cesium germanium chloride (space group Pm-3m), at the lattice parameters of CsGeBr3 / GGA-PBEsol / lowest optical phonon at the zone centre (negative if imaginary): -173.2 cm⁻¹
Ba2PbSnO6 (space group P4/mmm) / MACE-MPA-0 (machine-learned potential) / lowest optical phonon at the zone centre (negative if imaginary): 69.21 cm⁻¹
GaAl2As3 (space group P3m1), -2.4% (0001) biaxial strain / r²SCAN / lowest optical phonon at the zone centre (negative if imaginary): 62.93 cm⁻¹
tungsten disulfide, freestanding sheet / revPBE / lowest optical phonon at the zone centre (negative if imaginary): 284.0 cm⁻¹
Pb2BiNbO6 (space group Amm2) / MACE-MPA-0 (machine-learned potential) / lowest optical phonon at the zone centre (negative if imaginary): 46.76 cm⁻¹
HfWV2O8 (space group P2) / PET-OMat-S (machine-learned potential) / lowest optical phonon at the zone centre (negative if imaginary): 109.3 cm⁻¹
SnSi3Ge4 (space group P-43m), +2% biaxial strain in the (001) plane / LDA / lowest optical phonon at the zone centre (negative if imaginary): 71.69 cm⁻¹
GaB5N5As (space group P3m1) / GFN1-xTB (tight binding) / lowest optical phonon at the zone centre (negative if imaginary): -74.79 cm⁻¹
ThPt2Si2 (space group P4/nmm), -2% biaxial strain in the (001) plane / r²SCAN / lowest optical phonon at the zone centre (negative if imaginary): 69.52 cm⁻¹
rhombohedral antimony (space group R-3m), +1.5% axial strain in the [0001] direction / PET-OMat-S (machine-learned potential) / lowest optical phonon at the zone centre (negative if imaginary): 119.3 cm⁻¹
cadmium oxide (space group P4/nmm) / r2SCAN+rVV10 / lowest optical phonon at the zone centre (negative if imaginary): -232.2 cm⁻¹
scheelite strontium tungstate (space group I41/a), 8 GPa / r²SCAN / lowest optical phonon at the zone centre (negative if imaginary): 69.55 cm⁻¹
RuB2 (space group Pmmn), -0.8% uniaxial strain along [100] / GGA-PBEsol / lowest optical phonon at the zone centre (negative if imaginary): 139.4 cm⁻¹
alpha-titanium (space group P63/mmc) / vdW-DF2 / lowest optical phonon at the zone centre (negative if imaginary): 111.5 cm⁻¹
titanium orthosilicate (space group Ima2) / rigid-ion Morse (force field) / lowest optical phonon at the zone centre (negative if imaginary): -35.08 cm⁻¹
H2FeO2, sheet / r²SCAN / lowest optical phonon at the zone centre (negative if imaginary): 238.9 cm⁻¹